DFT results

hydroxylated α-cristobalite SiO₂(101) (single silanols, 4.9 OH/nm²), surface O atom (bonded to H and Si, and to Al of the adsorbate; level with the adsorbate-free surface's top heavy atom) beside intact adsorbed AlHMe2, adsorbed at a surface density of 0.61 × 10¹⁴ per cm² by r2SCAN+rVV10 -> bond length d(O-H) 0.97 Å, bond length d(O-Si) 1.68 Å, bond length between surface O and adsorbate Al 1.97 Å
amorphous Al2O3 with 7.2 OH per nm², surface O atom (bonded to H and Al, and to W of the adsorbate; 0.6 Å below the adsorbate-free surface's top heavy atom) beside reacted W(NtBu)2(NMe2)2 (turned into C12H31N4W (with H from the slab, on O)), coverage 0.45 per nm² by r2SCAN+rVV10 (remark: one small patch, and a learned potential made the glass; the surface is metastable, as it has a lower form; other products may be lower) -> bond length d(O-H) 0.96 Å, bond length d(O-Al) 1.90 Å, bond length between surface O and adsorbate W 2.15 Å